Calculations on SO$_2$ on Si(100)-(2×1) with each dimer atom capped by a single Cl (coverage 0.85 per nm², reacted: 1 of its O on 1 Si, its S on 1 Si, inserted into a surface bond, and in the surface 1 Si-Si bond opened) with rev-vdW-DF2//r2SCAN+rVV10 (remark: not checked against measurements; other products may be lower) yield a reactive adsorption energy from the gas (negative if exothermic) of -0.14 eV.
With r2SCAN+rVV10, we obtain for Zr(NEt2)4 adsorbed on α-cristobalite SiO2(101) with 4.9 single silanols per nm² (coverage 0.61 per nm², reacted: ZrC16H42N4 (with H2 from the surface, on O)) (remark: this method missed its lab check; other products may be lower) a reactive adsorption energy from the gas (negative if exothermic) of -2.56 eV.